Calculations on a single Mo adatom on one layer of pseudomorphic Zn on Cu(100) with PBEsol (remark: not checked against measurements; the adatom is metastable, as it's lower once it enters or rearranges the surface; the adatom is partly embedded, or the surface buckles under it; the added element's arrangement is assumed) yield a hopping diffusion barrier in the easiest direction of 0.421 eV.
With r²SCAN ΔSCF on r²SCAN+rVV10 geometries, we obtain for a surface N atom (bonded to 2 H and Si, and to Ga of the adsorbate; 0.8 Å below the adsorbate-free surface's top heavy atom) beside intact adsorbed GaEt3 on non-crystalline Si3N4 functionalized with NH2 at 4.3 groups/nm² and NH at 4.3 groups/nm² (adsorbate coverage of 0.86 per nm²) (remark: its lab check passed, but had no case like this; one small patch, and a learned potential made the glass; the surface is metastable, as it has a lower form) a core-level N 1s binding energy (from the vacuum level of the adsorbate-free surface, calibrated to one measured line) of 402.93 eV, a core-level N 1s binding-energy shift (relative to the substrate's own line) of 1.92 eV, an initial-state part of the N 1s shift (relative to the substrate's own line) of 1.42 eV and a final-state (screening) part of the N 1s shift (relative to the substrate's own line) of 0.50 eV.